Computed values

* zinc blende SnTe: SCAN (remark: doubtful: it includes the strain energy of another functional's geometry) relative energy vs. the I4/mmm polymorph 245.2 meV atom⁻¹